DFT results

r²SCAN+D3(BJ) run on K4ThO4 (010) surface in C2/m, monoclinic, 5.6 Å thick layer (remark: doubtful: it includes the strain energy of another functional's geometry) finished: γ_surf = 0.8 J/m^2
PET-OMat-S (machine-learned potential) run on InSnBi (100) surface in I4mm, tetragonal, 5.4 Å thick layer finished: γ_surf = 0.3 J/m^2
r²SCAN+SOC run on Ca6PdBi2 in P-62m, (10-10) surface, 7.2 Å film (remark: doubtful: it includes the strain energy of another functional's geometry) finished: γ_surf = 0.6 J/m^2
AM05 run on CoPt4Ni (110) surface in P4/mmm, tetragonal, 7.7 Å thick layer (remark: doubtful: it includes the strain energy of another functional's geometry) finished: γ_surf = 2.5 J/m^2
r²SCAN run on Ru2NiCu5 in P3m1, (11-20) surface, 6.4 Å film finished: γ_surf = 2.1 J/m^2
HSE03+SOC run on Ag3SeF2 (010) surface in Immm, orthorhombic, 7.7 Å thick layer (remark: doubtful: it includes the strain energy of another functional's geometry) finished: γ_surf = 0.2 J/m^2
HSE run on TiNb3CN3 (11-20) surface in R3m, rhombohedral, 6.2 Å thick layer (remark: doubtful: it includes the strain energy of another functional's geometry) finished: γ_surf = 2.7 J/m^2
GGA-PBEsol run on MnCO3 (manganese carbonate) in P2/c, monoclinic, (001) slab, 11.6 Å thick layer (remark: not the ground state) finished: γ_surf = 0.4 J/m^2
PBEsol+D3(BJ) run on In3GaPAs3 in P3m1, (11-20) surface, 4.2 Å film (remark: doubtful: it includes the strain energy of another functional's geometry) finished: γ_surf = 0.7 J/m^2
HSE run on LaSc2Rh9 in C2/m, (100) surface, 12.6 Å film (remark: doubtful: it includes the strain energy of another functional's geometry) finished: γ_surf = 1.9 J/m^2
LDA run on HfCu2 in P6/mmm, (11-20) surface, 12.7 Å film (remark: doubtful: it includes the strain energy of another functional's geometry) finished: γ_surf = 2.3 J/m^2
GGA-PBEsol run on Nb3AsP2 (010) surface in Fdd2, orthorhombic, 3.6 Å thick layer finished: γ_surf = 2.3 J/m^2
r²SCAN run on Cr4Fe (010) surface in C2/m, monoclinic, 8.0 Å thick layer (remark: doubtful) finished: γ_surf = 3.2 J/m^2
GGA-PBEsol run on K2LiInAs2 (110) surface in Cmce, orthorhombic, 9.9 Å thick layer finished: γ_surf = 0.5 J/m^2
MACE-MPA-0 (machine-learned potential) run on Ag3Cu7 in P4mm, (110) surface, 5.8 Å film finished: γ_surf = 1.1 J/m^2
r²SCAN run on Ag4Cu in C2/m, (001) surface, 11.4 Å film finished: γ_surf = 1.1 J/m^2